* Se_Ge at the a-Ti0.50(Si,Ge)0.50/Si0.5Ge0.5 contact (plane 3, site 3, 2 Ge + 2 Si neighbours, sample 10): r2SCAN (VASP, relaxed) segregation energy ΔE_seg vs. bulk -1.34 eV, electron injection barrier shift -0.505 eV, added volume ΔV from the dopant 3.24 Å3
* the insertion of BF into H3Si-OH: MP2 (PySCF) E(separated reactants) − E(complex) 3.85 kJ mol⁻¹, insertion barrier relative to separated reactants 30.65 kJ mol⁻¹, reaction energy E_rxn -240.30 kJ mol⁻¹